Computed values

We ran rev-vdW-DF2 on ordered MoSe0.5Te1.5 (P3m1, no. 156) and found that its calculated lowest direct bandgap is 0.845 eV.